With scalar-relativistic r2SCAN, we obtain for the V + Bi system (two neutral atoms in free space) (lowest state found, V(r)/(Z_1Z_2e²/4πε_0r)) (remark: not checked against measurements) a screening function at an interatomic distance of 0.7 Å of 0.0201, a screening function at an interatomic distance of 0.8 Å of 0.0139 and a screening function at an interatomic distance of 0.9 Å of 0.00990.
Calculations on an isolated pair of neutral In and Sn atoms (lowest electronic state found, the interaction energy over the bare nuclei's repulsion) with scalar-relativistic r2SCAN (remark: not checked against measurements) yield a screening function at an interatomic distance of 1.4 Å of 0.00192, a screening function at an interatomic distance of 1.5 Å of 0.00134, a screening function at an interatomic distance of 1.6 Å of 0.000924, a screening function at an interatomic distance of 1.8 Å of 0.000416, a screening function at an interatomic distance of 2 Å of 0.000149 and a screening function at an interatomic distance of 2.2 Å of -1.83e-06.
Calculations on an isolated pair of neutral Ca and Au atoms (lowest electronic state found, the interaction energy over the bare nuclei's repulsion) with scalar-relativistic r2SCAN (remark: not checked against measurements) yield a screening function at an interatomic distance of 0.3 Å of 0.119, a screening function at an interatomic distance of 0.35 Å of 0.0931, a screening function at an interatomic distance of 0.4 Å of 0.0733, a screening function at an interatomic distance of 0.45 Å of 0.0582, a screening function at an interatomic distance of 0.5 Å of 0.0469 and a screening function at an interatomic distance of 0.6 Å of 0.0316.
With scalar-relativistic r2SCAN, we obtain for the Ta + Au system (two neutral atoms in free space) (lowest state found, V(r)/(Z_1Z_2e²/4πε_0r)) (remark: not checked against measurements; lacks spin-orbit coupling, which matters here) a screening function at an interatomic distance of 1.8 Å of 0.000108, a screening function at an interatomic distance of 2 Å of -5.56e-06 and a screening function at an interatomic distance of 2.2 Å of -6.16e-05.
Calculations on the K + Sn system (two neutral atoms in free space) (lowest state found, V(r)/(Z_1Z_2e²/4πε_0r)) with scalar-relativistic r2SCAN (remark: not checked against measurements) yield a screening function at an interatomic distance of 2 Å of 0.000618, a screening function at an interatomic distance of 2.2 Å of 0.000297, a screening function at an interatomic distance of 2.4 Å of 4.02e-05, a screening function at an interatomic distance of 2.6 Å of -0.000137 and a screening function at an interatomic distance of 2.8 Å of -0.000253.
With scalar-relativistic r2SCAN, we obtain for the Nb + Sn system (two neutral atoms in free space) (lowest state found, V(r)/(Z_1Z_2e²/4πε_0r)) (remark: not checked against measurements) a screening function at an interatomic distance of 1.4 Å of 0.00222, a screening function at an interatomic distance of 1.5 Å of 0.00157, a screening function at an interatomic distance of 1.6 Å of 0.00109, a screening function at an interatomic distance of 1.8 Å of 0.000479, a screening function at an interatomic distance of 2 Å of 0.000123 and a screening function at an interatomic distance of 2.2 Å of -5.57e-05.
Calculations on an isolated pair of neutral Si and Sr atoms (lowest electronic state found, the interaction energy over the bare nuclei's repulsion) with scalar-relativistic r2SCAN (remark: not checked against measurements) yield a screening function at an interatomic distance of 1.1 Å of 0.0111, a screening function at an interatomic distance of 1.2 Å of 0.00808, a screening function at an interatomic distance of 1.3 Å of 0.00582, a screening function at an interatomic distance of 1.4 Å of 0.00417, a screening function at an interatomic distance of 1.5 Å of 0.00298 and a screening function at an interatomic distance of 1.6 Å of 0.00212.
Calculations on an isolated pair of neutral Sr and Rh atoms (lowest electronic state found, the interaction energy over the bare nuclei's repulsion) with scalar-relativistic r2SCAN (remark: not checked against measurements) yield a screening function at an interatomic distance of 2.2 Å of -0.000191.
Calculations on the Cr + Ni system (two neutral atoms in free space) (lowest state found, V(r)/(Z_1Z_2e²/4πε_0r)) with scalar-relativistic r2SCAN (remark: not checked against measurements) yield a screening function at an interatomic distance of 0.6 Å of 0.0354, a screening function at an interatomic distance of 0.7 Å of 0.0226, a screening function at an interatomic distance of 0.8 Å of 0.0150, a screening function at an interatomic distance of 0.9 Å of 0.0100, a screening function at an interatomic distance of 1 Å of 0.00658 and a screening function at an interatomic distance of 1.1 Å of 0.00427.
Calculations on the Pd + I system (two neutral atoms in free space) (lowest state found, V(r)/(Z_1Z_2e²/4πε_0r)) with scalar-relativistic r2SCAN (remark: not checked against measurements) yield a screening function at an interatomic distance of 1.4 Å of 0.00177, a screening function at an interatomic distance of 1.5 Å of 0.00118, a screening function at an interatomic distance of 1.6 Å of 0.000757, a screening function at an interatomic distance of 1.8 Å of 0.000249, a screening function at an interatomic distance of 2 Å of -3.65e-06 and a screening function at an interatomic distance of 2.2 Å of -0.000122.
Calculations on the Ge + Zr system (two neutral atoms in free space) (lowest state found, V(r)/(Z_1Z_2e²/4πε_0r)) with scalar-relativistic r2SCAN (remark: not checked against measurements) yield a screening function at an interatomic distance of 0.3 Å of 0.133, a screening function at an interatomic distance of 0.35 Å of 0.105, a screening function at an interatomic distance of 0.4 Å of 0.0829, a screening function at an interatomic distance of 0.45 Å of 0.0666, a screening function at an interatomic distance of 0.5 Å of 0.0547 and a screening function at an interatomic distance of 0.6 Å of 0.0356.
With scalar-relativistic r2SCAN, we obtain for an isolated pair of neutral Cu and Rb atoms (lowest electronic state found, the interaction energy over the bare nuclei's repulsion) (remark: not checked against measurements) a screening function at an interatomic distance of 1.2 Å of 0.00349, a screening function at an interatomic distance of 1.3 Å of 0.00242, a screening function at an interatomic distance of 1.4 Å of 0.00166, a screening function at an interatomic distance of 1.5 Å of 0.00112, a screening function at an interatomic distance of 1.6 Å of 0.000742 and a screening function at an interatomic distance of 1.8 Å of 0.000290.
With scalar-relativistic r2SCAN, we obtain for an isolated pair of neutral Co and Cu atoms (lowest electronic state found, the interaction energy over the bare nuclei's repulsion) (remark: not checked against measurements; r2SCAN's free Co atom has a configuration that isn't the lowest in CCSD(T)) a screening function at an interatomic distance of 1.5 Å of 0.000721, a screening function at an interatomic distance of 1.6 Å of 0.000343, a screening function at an interatomic distance of 1.8 Å of -0.000103 and a screening function at an interatomic distance of 2 Å of -0.000308.
Calculations on an isolated pair of neutral H and Mo atoms (lowest electronic state found, the interaction energy over the bare nuclei's repulsion) with scalar-relativistic r2SCAN (remark: not checked against measurements) yield a screening function at an interatomic distance of 0.25 Å of 0.230, a screening function at an interatomic distance of 0.3 Å of 0.192, a screening function at an interatomic distance of 0.35 Å of 0.161, a screening function at an interatomic distance of 0.4 Å of 0.135, a screening function at an interatomic distance of 0.45 Å of 0.112 and a screening function at an interatomic distance of 0.5 Å of 0.0925.
Calculations on the Ar + Fe system (two neutral atoms in free space) (lowest state found, V(r)/(Z_1Z_2e²/4πε_0r)) with scalar-relativistic r2SCAN (remark: not checked against measurements) yield a screening function at an interatomic distance of 1.8 Å of 0.000702, a screening function at an interatomic distance of 2 Å of 0.000345, a screening function at an interatomic distance of 2.2 Å of 0.000179, a screening function at an interatomic distance of 2.4 Å of 0.000100, a screening function at an interatomic distance of 2.6 Å of 5.97e-05 and a screening function at an interatomic distance of 2.8 Å of 3.63e-05.
With scalar-relativistic r2SCAN, we obtain for the Cl + Os system (two neutral atoms in free space) (lowest state found, V(r)/(Z_1Z_2e²/4πε_0r)) (remark: not checked against measurements) a screening function at an interatomic distance of 0.3 Å of 0.121, a screening function at an interatomic distance of 0.35 Å of 0.0947, a screening function at an interatomic distance of 0.4 Å of 0.0749, a screening function at an interatomic distance of 0.45 Å of 0.0594, a screening function at an interatomic distance of 0.5 Å of 0.0474 and a screening function at an interatomic distance of 0.6 Å of 0.0314.